Calculated properties

trigonal Hg1 Se2 Zn1 (P3m1), +2.4% uniaxial strain along [1-100], other dimensions held / PW91 / computed band gap E_g: 0.00 eV